Task: estimate the DFT-HSE06 result for substitutional sodium on the titanium site in orthorhombic BaTiO3 (barium metatitanate) [#38] (1/8 substitution) (remark: doubtful: the run may have ended in a false, metastable or unconverged electronic or spin state).
Answer: substitution energy 11.83 eV

Task: estimate the DFT-r2SCAN result for the (001) surface of orthorhombic caesium permanganate [#62] (film 7.9 angstroms in thickness).
Answer: surface energy 0.12 J/m2

Task: estimate the DFT-r2SCAN result for rhombohedral HfLaAs2 [#166].
Answer: ΔEf -1.49 eV atom⁻¹

Q: What does DFT-r2SCAN give for the (110) surface of tetragonal Al5Ta4 [#139] (film 12.5 angstroms in thickness)?
A: The mean NN distance is 2.718 angstrom, the slab thickness between the outermost nuclei is 10.78 angstrom and the shortest interatomic distance is 2.680 angstrom.

Q: What does DFT-PBEsol give for a neutral yttrium vacancy defect in tetragonal ordered YIr2Ge1.5Si0.5 [#115] (40 atoms per supercell)?
A: The DOS near EF (about ±0.4 eV) is 0.505 states/eV per atom.

Task: estimate the DFT-HSE06 result for the (110) surface of orthorhombic KRb2OCl [#63] (film 15.8 angstroms in thickness).
Answer: VBM depth below vacuum 2.68 eV

Task: estimate the DFT-HSE06 result for monoclinic Zn4Ca4As3PH4 [#8].
Answer: calculated band gap Eg 1.67 eV

Task: estimate the DFT-r2SCAN result for cubic AlVNb6 [#200].
Answer: lattice parameter a 5.170 angstrom

Task: estimate the DFT-HSE06 result for the (10-10) surface of rhombohedral Cu2CaSi [#166] (film 3.5 angstroms in thickness).
Answer: DOS near EF (about ±0.2 eV) 0.137 states/eV per atom

Task: estimate the DFT-r2SCAN result for half-Heusler IrNbGe [#216].
Answer: lattice parameter a 5.987 angstrom

Q: What does r2SCAN+D3(BJ) give for a neutral sulfur vacancy defect (site 1 of 4) in orthorhombic WNb2TaS8 [#44] (24-atom supercell, referenced to the pure elements)?
A: The E_f is 3.62 eV.

Task: estimate the DFT-r2SCAN result for a (110)-oriented film of W3GeSi5 (approximately 9 Å thick, with Pt on the outermost Ge sites).
Answer: vacuum work function 4.58 eV

Q: What does DFT-PBEsol give for Cu4InSn2Bi [Pmm2]?
A: The ΔEf is 0.00 eV atom⁻¹.

Task: estimate the rMS-RPBEl result for cubic PdPS (palladium phosphide sulfide) [#198] (remark: doubtful: it includes the strain energy of another functional's geometry).
Answer: ΔEf -0.27 eV atom⁻¹

Q: What does DFT-HSE06 give for the (11-20) surface of In2Al3P5 [R3m] (6.0 Å film)?
A: The electron affinity χ is 4.76 eV.

Task: estimate the AM05 result for the (11-20) surface of Hf2NbMoC4 [R3m] (6.4 Å film).
Answer: DOS near EF (about ±0.2 eV) 0.429 states/eV per atom

Task: estimate the DFT-HSE06 result for neutral indium on the phosphorus site (next to 3 Al and 1 In) in trigonal ordered In0.25Al0.75P0.5Sb0.5 [#156] (32 atoms per supercell).
Answer: calculated widest band gap in the vicinity of the Fermi level 0.325 eV and calculated gap between the highest occupied and lowest unoccupied levels 0.000 eV

Q: What does DFT-r2SCAN give for the (010) surface of monoclinic WYO4 [#15] (film 16.4 angstroms in thickness)?
A: The DOS near EF (about ±0.2 eV) is 0.442 states/eV per atom.

Task: estimate the DFT-PBEsol result for substitutional sodium on the hafnium site in hexagonal ordered Hf0.5Ti0.5As0.5P0.5 [#187] (1/8 substitution).
Answer: substitution energy 2.91 eV

Q: What does r2SCAN+D3(BJ) give for Br substituting for Te (site 3 of 5) in Sb4SeTe5 [Cm] (1 in 15)?
A: The calculated gap between the highest occupied and lowest unoccupied levels is 0.000 eV.

Task: estimate the GLLB-SC result for orthorhombic CdZnMgSe2Te [#36].
Answer: calculated band gap Eg 2.09 eV

Q: What does DFT-HSE06 give for substitutional nickel on the silver site (site 7 of 8) in trigonal In3Ag8Au [#156] (1/32 substitution)?
A: The DOS near EF (about ±0.4 eV) is 0.249 states/eV per atom.

Task: estimate the DFT-PBEsol result for the (110) surface of tetragonal InMnHf2 [#123] (film 6.6 angstroms in thickness).
Answer: vacuum work function 4.34 eV

Task: estimate the DFT-PBEsol result for a (10-10)-oriented film of Ni3V (approximately 8 Å thick, with Cu on the outermost Ni sites).
Answer: mean NN distance 2.379 angstrom, distance between the outermost atomic planes 7.076 angstrom and substituent–host nearest-neighbor distance in the film 2.460 angstrom

Task: estimate the vdW-DF3-opt2 result for a neutral rubidium self-interstitial in rhombohedral ScRbTe2 [#160] (28 atoms per supercell).
Answer: calculated widest band gap in the vicinity of the Fermi level 0.942 eV and calculated gap between the highest occupied and lowest unoccupied levels 0.000 eV

Q: What does DFT-PBEsol give for the (0001) surface of rhombohedral CrInO3 [#148] (film 9.4 angstroms in thickness)?
A: The electron affinity χ is 3.74 eV.

Q: What does DFT-PBEsol give for the (10-10) surface of rhombohedral CuKCl2 [#166] (film 9.8 angstroms in thickness)?
A: The surface energy is 0.23 J/m2.

Task: estimate the DFT-r2SCAN result for a (110)-oriented film of Ti3Te4 (approximately 7 Å thick, with S on the outermost Te sites).
Answer: DOS near EF (about ±0.2 eV) 0.501 states/eV per atom, electron spin polarization in an energy window around EF 33.25 % and maximum local spin moment 0.833 Bohr magnetons

Q: What does r2SCAN+D3(BJ)-ATM give for substitutional zinc on the germanium site (4-fold site) in monoclinic IrTi2Ge2 [#12] (1/12 substitution)?
A: The substitution energy is 0.43 eV.

Task: estimate the DFT-r2SCAN result for monoclinic BiSb3Se6 [#11].
Answer: V/N 29.7 Å³ per atom

Q: What does PET-MAD-S 1.6 (machine-learned potential) give for monoclinic BiIn3SSeTe4 [#8] (remark: doubtful: it includes the strain energy of another functional's geometry)?
A: The ΔEf is -0.43 eV atom⁻¹.

Q: What does HISS give for a sheet of Sn2Mo2S5Se3 [Cm] (1 layer) (remark: doubtful)?
A: The electron affinity χ is 4.99 eV.